DFT results

Calculations on O on N's site in a stack of monoclinic HfO2(001) between TiN(111) electrodes (0.8 Å from the electrode's outer plane at interface 1, at a site bonded to 6 Ti, 6.3×10¹³ per cm²) with LAK (remark: one site in one model; the defect moves or rebonds away from this site; not checked against measurements) yield a defect formation energy for electrons exchanged with the electrode Fermi level, with respect to O2 and N2 molecules of -1.38 eV.